DFT results

With DD-PBE0 + transition-state theory with r2SCAN prefactors, we obtain for O vacancy in amorphous In–Zn–O with a cation ratio In:Zn of 1:3 (model 4 (153 atoms/cell)) (remark: a learned potential made the glass; not checked against measurements) an Ea of defect diffusion in charge state +2, 100–400 °C of 1.11 eV and a log10 of the diffusion prefactor in cm²/s (charge +2, 100 to 400 °C) of -3.0.
With r2SCAN + transition-state theory, we obtain for an O vacancy in amorphous In-Ga-Zn oxide (In:Ga:Zn = 1:3:6) (mean over samples) (remark: a learned potential made the glass; not checked against measurements) an Ea of defect diffusion in charge state +2, 100–400 °C of 1.46 eV.
With HISS + transition-state theory with r2SCAN prefactors, we obtain for H interstitial in amorphous Ga2O3 (model 5 (180 atoms/cell)) (remark: a learned potential made the glass; the activation energy is too high, to judge by measurements) an Ea of defect diffusion in charge state +1, 100–400 °C of 1.49 eV and a log10 of the diffusion prefactor in cm²/s (charge +1, 100 to 400 °C) of -1.4.
Calculations on H at an interstitial site in amorphous In-Ga-Zn oxide (In:Ga:Zn = 3:1:2 at. ratio) (model 1 (168 atoms/cell)) with HSE06 + transition-state theory with r2SCAN prefactors (remark: a learned potential made the glass; the activation energy is too high, to judge by measurements) yield an Ea of defect diffusion in charge state +1, 100–400 °C of 0.91 eV and a log10 of the diffusion prefactor in cm²/s (charge +1, 100 to 400 °C) of -2.6.
Calculations on interstitial H in amorphous In-Ga-Zn oxide (In:Ga:Zn = 1:1:2) (162-atom sample no. 3) with HSE06 (relaxed in HSE06) + transition-state theory with r2SCAN prefactors (remark: a learned potential made the glass; the activation energy is too high, to judge by measurements) yield an Ea of defect diffusion in charge state +1, 100–400 °C of 1.04 eV and a log10 of the diffusion prefactor in cm²/s (charge +1, 100 to 400 °C) of -1.5.
With DD-PBE0 + transition-state theory with r2SCAN prefactors, we obtain for O vacancy in amorphous Ga–Zn–O with a cation ratio Ga:Zn of 2:1 (model 4 (168 atoms/cell)) (remark: a learned potential made the glass; not checked against measurements) an Ea of defect diffusion in charge state +2, 100–400 °C of 1.39 eV and a log10 of the diffusion prefactor in cm²/s (charge +2, 100 to 400 °C) of -1.8.
With r2SCAN + transition-state theory, we obtain for O vacancy in amorphous In–Ga–Zn–O with a cation ratio In:Ga:Zn of 1:1:4 (model 6 (156 atoms/cell)) (remark: a learned potential made the glass; not checked against measurements; corrected for the glass's own relaxation) an Ea of defect diffusion in charge state +2, 100–400 °C of 1.48 eV and a log10 of the diffusion prefactor in cm²/s (charge +2, 100 to 400 °C) of -1.8.
With r2SCAN + transition-state theory, we obtain for O vacancy in amorphous In–Ga–Zn–O with a cation ratio In:Ga:Zn of 2:1:3 (model 2 (162 atoms/cell)) (remark: a learned potential made the glass; not checked against measurements; corrected for the glass's own relaxation) an Ea of defect diffusion in charge state +2, 100–400 °C of 0.79 eV and a log10 of the diffusion prefactor in cm²/s (charge +2, 100 to 400 °C) of -0.7.
With HSE06 + transition-state theory with r2SCAN prefactors, we obtain for hydrogen interstitial in low-density a-InGaZnO4 with a density of 5.53 g cm⁻³ (average of all samples) (remark: a learned potential made the glass; the activation energy is too high, to judge by measurements) an Ea of defect diffusion in charge state +1, 100–400 °C of 1.28 eV.
Calculations on O vacancy in amorphous Ga–Zn–O with a cation ratio Ga:Zn of 1:5 (model 1 (150 atoms/cell)) with DD-PBE0 + transition-state theory with r2SCAN prefactors (remark: a learned potential made the glass; not checked against measurements) yield an Ea of defect diffusion in charge state +2, 100–400 °C of 1.44 eV and a log10 of the diffusion prefactor in cm²/s (charge +2, 100 to 400 °C) of -1.6.
With HSE06 (relaxed in HSE06) + transition-state theory with r2SCAN prefactors, we obtain for H at an interstitial site in amorphous In-Ga-Zn oxide (In:Ga:Zn = 1:3:2 at. ratio) (model 5 (168 atoms/cell)) (remark: a learned potential made the glass; the activation energy is too high, to judge by measurements) an Ea of defect diffusion in charge state +1, 100–400 °C of 1.44 eV and a log10 of the diffusion prefactor in cm²/s (charge +1, 100 to 400 °C) of -1.2.
Calculations on O vacancy in amorphous Ga–Zn–O with a cation ratio Ga:Zn of 1:2 (average of all samples) with HISS + transition-state theory with r2SCAN prefactors (remark: a learned potential made the glass; not checked against measurements) yield an Ea of defect diffusion in charge state +2, 100–400 °C of 1.60 eV.
Calculations on O vacancy in amorphous In–Ga–O with a cation ratio In:Ga of 1:1 (model 1 (180 atoms/cell)) with r2SCAN + transition-state theory (remark: a learned potential made the glass; not checked against measurements) yield an Ea of defect diffusion in charge state +2, 100–400 °C of 1.35 eV and a log10 of the diffusion prefactor in cm²/s (charge +2, 100 to 400 °C) of -1.7.
Calculations on O vacancy in amorphous In–Ga–O with a cation ratio In:Ga of 3:1 (model 3 (180 atoms/cell)) with HISS + transition-state theory with r2SCAN prefactors (remark: a learned potential made the glass; not checked against measurements) yield an Ea of defect diffusion in charge state +2, 100–400 °C of 1.40 eV and a log10 of the diffusion prefactor in cm²/s (charge +2, 100 to 400 °C) of -0.7.
With HSE06 (relaxed in HSE06) + transition-state theory with r2SCAN prefactors, we obtain for amorphous In2O3 with an O vacancy (model 4 (180 atoms/cell)) (remark: a learned potential made the glass; not checked against measurements) an Ea of defect diffusion in charge state +2, 100–400 °C of 1.13 eV and a log10 of the diffusion prefactor in cm²/s (charge +2, 100 to 400 °C) of -1.3.
With HISS + transition-state theory with r2SCAN prefactors, we obtain for H at an interstitial site in amorphous In-Ga-Zn oxide (In:Ga:Zn = 3:1:1 at. ratio) (model 7 (168 atoms/cell)) (remark: a learned potential made the glass; the activation energy is too high, to judge by measurements) an Ea of defect diffusion in charge state +1, 100–400 °C of 1.27 eV and a log10 of the diffusion prefactor in cm²/s (charge +1, 100 to 400 °C) of -1.2.
Calculations on H at an interstitial site in amorphous In-Ga-Zn oxide (In:Ga:Zn = 2:3:1 at. ratio) (model 3 (174 atoms/cell)) with HISS + transition-state theory with r2SCAN prefactors (remark: a learned potential made the glass; the activation energy is too high, to judge by measurements; the highest saddle's energy is only estimated) yield an Ea of defect diffusion in charge state +1, 100–400 °C of 1.24 eV and a log10 of the diffusion prefactor in cm²/s (charge +1, 100 to 400 °C) of -1.1.
With r2SCAN + transition-state theory, we obtain for O vacancy in amorphous In–Ga–Zn–O with a cation ratio In:Ga:Zn of 4:2:3 (model 6 (168 atoms/cell)) (remark: a learned potential made the glass; not checked against measurements; corrected for the glass's own relaxation) an Ea of defect diffusion in charge state +2, 100–400 °C of 1.34 eV and a log10 of the diffusion prefactor in cm²/s (charge +2, 100 to 400 °C) of -1.8.
Calculations on an O vacancy in amorphous Ga-Zn oxide (Ga:Zn = 5:1) (174-atom sample no. 2) with HSE06 + transition-state theory with r2SCAN prefactors (remark: a learned potential made the glass; not checked against measurements) yield an Ea of defect diffusion in charge state +2, 100–400 °C of 1.63 eV and a log10 of the diffusion prefactor in cm²/s (charge +2, 100 to 400 °C) of -0.9.
With DD-PBE0 + transition-state theory with r2SCAN prefactors, we obtain for O vacancy in amorphous In–Ga–Zn–O with a cation ratio In:Ga:Zn of 4:1:1 (model 4 (174 atoms/cell)) (remark: a learned potential made the glass; not checked against measurements; corrected for the glass's own relaxation) an Ea of defect diffusion in charge state +2, 100–400 °C of 1.58 eV and a log10 of the diffusion prefactor in cm²/s (charge +2, 100 to 400 °C) of 0.0.
Calculations on interstitial H in amorphous In-Ga-Zn oxide (In:Ga:Zn = 2:1:1) (171-atom sample no. 6) with HSE06 (relaxed in HSE06) + transition-state theory with r2SCAN prefactors (remark: a learned potential made the glass; the activation energy is too high, to judge by measurements) yield an Ea of defect diffusion in charge state +1, 100–400 °C of 1.17 eV and a log10 of the diffusion prefactor in cm²/s (charge +1, 100 to 400 °C) of -1.9.
Calculations on H at an interstitial site in amorphous In-Ga-Zn oxide (In:Ga:Zn = 1:4:1 at. ratio) (model 3 (174 atoms/cell)) with DD-PBE0 + transition-state theory with r2SCAN prefactors (remark: a learned potential made the glass; the activation energy is too high, to judge by measurements) yield an Ea of defect diffusion in charge state +1, 100–400 °C of 1.30 eV and a log10 of the diffusion prefactor in cm²/s (charge +1, 100 to 400 °C) of -1.8.
Calculations on O vacancy in amorphous Ga–Zn–O with a cation ratio Ga:Zn of 1:1 (model 7 (162 atoms/cell)) with HISS + transition-state theory with r2SCAN prefactors (remark: a learned potential made the glass; not checked against measurements) yield an Ea of defect diffusion in charge state +2, 100–400 °C of 2.01 eV and a log10 of the diffusion prefactor in cm²/s (charge +2, 100 to 400 °C) of -0.7.
Calculations on an O vacancy in amorphous In-Ga-Zn oxide (In:Ga:Zn = 1:2:1) (171-atom sample no. 8) with HSE06 + transition-state theory with r2SCAN prefactors (remark: a learned potential made the glass; not checked against measurements; the highest saddle's energy is only estimated; corrected for the glass's own relaxation) yield an Ea of defect diffusion in charge state +2, 100–400 °C of 1.30 eV and a log10 of the diffusion prefactor in cm²/s (charge +2, 100 to 400 °C) of -1.6.